| Compound | System | Theory | Remark | Result |
|---|---|---|---|---|
| Sc,V-codoped polar orthorhombic Hf0.5Zr0.5O2 (Pca2₁) with 9.38% Sc and 9.38% V on the cation sites | relaxed lattice parameters and positions (zero stress), one Hf13Zr13Sc3V3O64 SQS, no configurational averaging | DFT (PBEsol) | - | mean strain-clamped static permittivity, electronic plus ionic 32.3; long-axis (a) static dielectric constant, strain-clamped 27.4; κ along b (static, fixed strain) 36.4; ε_c at fixed strain (static, polar axis) 33.0 |
| perovskite modification of LaLuO3 | (111) film at 0% biaxial strain, space group Pnma, pseudocubic axes a ≤ b ≤ c, single domain at 0 K and fixed strain | DFT-LDA | not checked against measurements | average total (electronic + ionic) dielectric constant 29.6; static out-of-plane permittivity 30.6; a-axis static dielectric constant 26.6; static dielectric constant along b 26.6; static ε_r along c 35.7 |
| ZrO2, tetragonal, S.G. P42/nmc, cation sites 12.5% Sc and 6.25% W | relaxed lattice parameters and positions (zero stress), one Zr26Sc4W2O64 SQS, no configurational averaging | r2SCAN+rVV10 | this method missed its lab check | mean strain-clamped static permittivity, electronic plus ionic 41.9; smallest principal static relative permittivity, strain-clamped 22.2; ε_2^S (static, ε_1^S ≤ ε_2^S ≤ ε_3^S, principal values) 45.1; greatest principal value of the static relative permittivity tensor at zero strain change 58.4 |
| perovskite NaTaO3 | (111) film at +2% biaxial strain, space group P21/c, pseudocubic axes a ≤ b ≤ c, single domain at 0 K and fixed strain | r2SCAN+rVV10 with PBEsol's Born charges and ε∞ | this method missed its lab check; its force constants are noisier than usual; the soft mode is very sensitive to the pseudopotentials | average total (electronic + ionic) dielectric constant 268; static out-of-plane permittivity 206; a-axis static dielectric constant 216; static dielectric constant along b 216; static ε_r along c 371 |
| BaZrO3 (perovskite, 8 f.u.) with 1 In-for-Zr and 1 Ta-for-Zr substitutions | most stable ordering found, relaxed to zero stress, space group P-1, pc axes ordered a ≤ b ≤ c, single domain at 0 K, clamped lattice | DFT-LDA | the same calculation in r2SCAN+rVV10 missed its lab check; its symmetry isn't settled | average total (electronic + ionic) dielectric constant 48.5; a-axis static dielectric constant 51.7; static dielectric constant along b 44.9; static ε_r along c 48.9 |
| perovskite BaTiO3 with 1 Zn for Ti and 2 Nb for Ti in 8 formula units | lowest arrangement found, stress-free, space group Cm, pseudocubic axes a ≤ b ≤ c, single domain at 0 K and fixed strain | DFT (PBEsol) | the same calculation in r2SCAN+rVV10 missed its lab check; the cell is polar, so this may be a frozen ferroelectric's response | average total (electronic + ionic) dielectric constant 73.5; a-axis static dielectric constant 116; static dielectric constant along b 52.3; static ε_r along c 52.3 |
| Ge,Ce-codoped polar orthorhombic Hf0.5Zr0.5O2 (Pca2₁) with 6.25% Ge and 6.25% Ce on the cation sites | relaxed lattice parameters and positions (zero stress), one Hf14Zr14Ge2Ce2O64 SQS, no configurational averaging | DFT-LDA | - | mean strain-clamped static permittivity, electronic plus ionic 25.5; long-axis (a) static dielectric constant, strain-clamped 20.8; κ along b (static, fixed strain) 27.1; ε_c at fixed strain (static, polar axis) 28.7 |
| HfO2, tetragonal, S.G. P42/nmc, cation sites 3.12% Ca and 6.25% Ta | relaxed lattice parameters and positions (zero stress), one Hf29Ta2CaO64 SQS, no configurational averaging | DFT (PBEsol) | the same calculation in r2SCAN+rVV10 missed its lab check; the tetragonal cell is distorted, and is tetragonal only on average | mean strain-clamped static permittivity, electronic plus ionic 30.1; smallest principal static relative permittivity, strain-clamped 25.7; ε_2^S (static, ε_1^S ≤ ε_2^S ≤ ε_3^S, principal values) 31.8; greatest principal value of the static relative permittivity tensor at zero strain change 32.8 |
| Al-P co-doped m-HfO2 (P21/c), 9.38 cat% Al and 9.38 cat% P | relaxed lattice parameters and positions (zero stress), one Hf26Al3P3O64 SQS, no configurational averaging | HSE06 hybrid DFT | - | mean strain-clamped static permittivity, electronic plus ionic 17.2; smallest principal static relative permittivity, strain-clamped 14.2; ε_2^S (static, ε_1^S ≤ ε_2^S ≤ ε_3^S, principal values) 16.3; greatest principal value of the static relative permittivity tensor at zero strain change 21.0 |
| polar orthorhombic (Pca21) Hf0.5Zr0.5O2 with Ta on 12.5% of the cation sites and N on 6.25% of the anion sites | relaxed lattice parameters and positions (zero stress), one Hf14Zr14Ta4O60N4 SQS, no configurational averaging | r2SCAN meta-GGA | - | mean strain-clamped static permittivity, electronic plus ionic 25.3; long-axis (a) static dielectric constant, strain-clamped 21.9; κ along b (static, fixed strain) 26.8; ε_c at fixed strain (static, polar axis) 27.3 |
| monoclinic (P21/c) HfO2 with La on 3.12% of the cation sites and P on 3.12% of the cation sites | stress-free, one quasi-random Hf30LaPO64 cell | DFT (PBEsol) | - | mean strain-clamped static permittivity, electronic plus ionic 18.6; smallest principal static relative permittivity, strain-clamped 15.8; ε_2^S (static, ε_1^S ≤ ε_2^S ≤ ε_3^S, principal values) 19.0; greatest principal value of the static relative permittivity tensor at zero strain change 21.1 |